Calculated properties

Formula; Space group; Method; Remark; Mixing energy relative to BaLaCo2O5 and SrLaCo2O5 in the P4/mmm structure [meV/atom]
BaCo4La2O10Sr; I4/mmm, tetragonal; BEEF-vdW; doubtful: it includes the strain energy of another functional's geometry; 3.718